DFT results

## Ba2CaMoO6 (C2/m), (010) surface, 11.7 Å film
GGA-PBEsol results
E_surf: 0.91 J/m^2

## TiTaO4 (P2/c), (001) surface, 10.0 Å film
r2SCAN+rVV10 results
net spin moment: 0.17 μB per atom

## Al4 As1 B4 P2 Sb5 (P1)
PET-MAD-S 1.6 (machine-learned potential) results
B0: 73 GPa

## Hf3 S2 Se1 Te3 (Cm), neutral antisite Te on the S sublattice (site 2 of 2), 27-atom supercell
rVV10 results
average DOS within approximately ±0.4 eV of the Fermi level: 0.209 states/eV per atom

## Pd4 Pt1 Se8 (R-3m), neutral vacancy on the Pt sublattice, 52-atom supercell, referenced to the pure elements
rev-vdW-DF2 results
remark: doubtful: it includes the strain energy of another functional's geometry
formation energy E_f: -0.17 eV

## Br6 K2 Ru1 (C2/m), neutral H in an interstitial position, 36-atom supercell
HSE results
remark: doubtful
calculated widest band gap in the vicinity of the Fermi level: 0.933 eV

## Ge1 La3 S2 (P-3m1)
SOGGA results
calculated bandgap energy: 0.00 eV

## SrV2O6 (C2/m)
PBEsol+U results
hole eff. mass (directional harmonic avg.): 1.560 m₀